DFT results

bixbyite In2O3 exposing an adsorbate-free (111) plane, surface In atom (bonded to 5 O, and to F of the adsorbate; 1.0 Å below the adsorbate-free surface's top heavy atom; one of 4 alike) beside reacted NF3 (split into NO (with O from the slab, on O) and 3 × F (on In)), coverage 0.56 per nm² by PBEsol ΔSCF on r2SCAN+rVV10 geometries (remark: its lab check passed, but had no case like this; other products may be lower) → binding energy offset of the indium 3d5/2 photoemission peak from the substrate's own peak 0.32 eV
octafluorocyclobutane adsorbed on Si(111), with one CH3 on each top Si atom, coverage 0.87 per nm², intact by r2SCAN+rVV10 → total Bader charge summed over the adsorbate atoms, net of nuclear charge -0.03 e, shift in the local vacuum level above the surface upon adsorption -0.03 eV
wurtzite aluminum nitride (space group P6_3mc, hexagonal), nearest-neighbor Zr_{Al}–N_{i} pair, charge -2, Cs symmetry by r2SCAN → mean bond length d_N–Al from the defect N to its 3 nearest Al atoms (72-atom host supercell, 1×1×1 k-mesh) 1.976 Å, total spin magnetic moment 0 μB
A-lanthanum oxide, point defect Ge_{La}, net spin 1 μB at charge -2 and 0 μB at charge -3 by r2SCAN (remark: one charge is never the lowest (negative U); it has rearranged away from the named sites; the host also self-traps holes; such barriers missed their lab check, and real ones can be far lower) → Eb (Marcus), hole capture, q = -3 1.98 eV
nickel monoaluminide (NiAl) (space group Pm-3m, cubic), Re in solid solution, rich limits set by the pure elements or spontaneous vacancies, ignoring other compounds by optB86b-vdW on r2SCAN geometries (remark: the same calculation in r2SCAN missed its lab check; this route is in doubt) → equilibrium Ea for Al-vacancy-assisted diffusion from the ground-state site, Ni-rich 2.53 eV, equilibrium activation energy for diffusion by the Al vacancy mechanism, relative to its most stable site (Al-rich limit) 5.62 eV
adsorbate-free W(110), surface W atom (bonded to 10 W, and to Al of the adsorbate; level with the adsorbate-free surface's top heavy atom) beside intact adsorbed AlCl3, coverage 0.88 per nm² by r2SCAN+rVV10 (remark: at best metastable, as a reacted form is lower) → d_min(W–W) 2.69 Å, max. W-W bond distance 3.17 Å, distance from surface W to the bonded Al atom of the adsorbate 2.70 Å
adsorbate-free Ir(111), band of the C-H stretch of CH bonded to two C and Pt (2 modes per cell) at the reacting site after the step Pt(MeCp)Me3 → C9H15Pt* + H* (Pt(MeCp)Me3 dissociates at a C-H bond of the ring's methyl), 1.0 nm² cell by r2SCAN+rVV10 (remark: such values missed their lab check in r2SCAN+rVV10; the product may have lower forms) → harmonic band position averaged over modes with intensities as weights 3210 cm⁻¹, anharmonic wavenumber ν̃_anh (Morse approximation) 3083 cm⁻¹, harmonic frequency of the deuterated isotopologue (D replacing H) 2379 cm⁻¹
zirconium disilicide (ZrSi2) (space group Cmcm, orthorhombic), point defect Re_{Si}, the lowest of the inequivalent sites, rich limits set by the pure elements or spontaneous vacancies, ignoring other compounds by optB86b-vdW on r2SCAN geometries (remark: not checked against measurements) → solution energy of Re under Zr-rich conditions, relative to bulk Re 1.28 eV, solution energy of Re under Si-rich conditions, relative to bulk Re 2.29 eV